Calculated properties

amorphous SiO2 with a methylated surface, used as a model of SiOCH, having 2.8 Si-CH3 and 1.4 OH per square nanometer, tricarbonyl(2,3-dimethylbutadiene)ruthenium adsorbed on a full inhibitor layer of acetic acid (bound by AcOH + OH* → C2H3O2* + H2O; 0.7 per nm²), lateral cell area: 1.45 nm² by optB88-vdW//r2SCAN+rVV10 (remark: not checked against measurements; one patch of a glass that a learned potential made; the slab may have a lower form) → ΔE_ads for the molecularly adsorbed state (negative = stable) -0.84 eV